Simulation summary

We ran r²SCAN on cubic Al3Sc (space group Pm-3m) (L12, hydrostatic tensile loading) (remark: past the first instability in r2SCAN) and found that its mean stress σm in hydrostatic tension at 12% mean normal strain is 15.2 GPa, its mean stress σm in hydrostatic tension at 14% mean normal strain is 15.5 GPa, its mean stress σm in hydrostatic tension at 16% mean normal strain is 15.5 GPa, its mean stress σm in hydrostatic tension at 18% mean normal strain is 15.3 GPa and its mean stress σm in hydrostatic tension at 20% mean normal strain is 14.9 GPa. We ran r²SCAN on TiAl (space group P4/mmm) (L10 structure, in hydrostatic tension) (remark: run without spin, though a magnetic state lies lower at the highest stress) and found that its mean stress σm in hydrostatic tension at 12% mean normal strain is 20.7 GPa, its mean stress σm in hydrostatic tension at 14% mean normal strain is 21.4 GPa, its mean stress σm in hydrostatic tension at 16% mean normal strain is 21.6 GPa, its mean stress σm in hydrostatic tension at 18% mean normal strain is 21.5 GPa and its mean stress σm in hydrostatic tension at 20% mean normal strain is 21.1 GPa. When cubic PtAl2 (space group Fm-3m) (fluorite structure, under hydrostatic tensile loading) is calculated with r²SCAN (remark: past the first instability in r2SCAN), the mean stress σm in hydrostatic tension at 12% mean normal strain is 22.1 GPa, the mean stress σm in hydrostatic tension at 14% mean normal strain is 22.3 GPa, the mean stress σm in hydrostatic tension at 16% mean normal strain is 22.1 GPa and the mean stress σm in hydrostatic tension at 18% mean normal strain is 21.4 GPa. When InAs (space group F-43m) (in hydrostatic tension) is calculated with r²SCAN, the mean stress σm in hydrostatic tension at 0.8% mean normal strain is 1.30 GPa, the mean stress σm in hydrostatic tension at 2% mean normal strain is 2.98 GPa, the mean stress σm in hydrostatic tension at 4% mean normal strain is 5.12 GPa, the mean stress σm in hydrostatic tension at 6% mean normal strain is 6.62 GPa, the mean stress σm in hydrostatic tension at 8% mean normal strain is 7.64 GPa and the mean stress σm in hydrostatic tension at 10% mean normal strain is 8.27 GPa.